Computed values

Compound & Symmetry & Theory & Result \\
\hline
tetragonal La$_2$RhPt$_3$Zn$_4$ & P$\bar{4}$m2 & r²SCAN & abs. cross section per particle volume (small sphere in water, 400–700 nm) 17 μm²/μm³; abs. cross section per particle volume (small sphere in water, 700–1350 nm) 5.4 μm²/μm³ \\
Ca2Co2B2P4O16(OH)2·4H2O & P-1 & r2SCAN+U shifted to the HSE06 gap & direct absorption edge (α = 1 μm⁻¹) 6.09 eV; calculated absorption threshold measured from the band-gap energy 1.07 eV; direct absorption edge (α = 10 μm⁻¹) 8.00 eV; α$_{direct}$ at λ = 589 nm 0.00 per μm; photovoltaic efficiency limit of a 0.5 μm film from direct optical transitions 0.0 % \\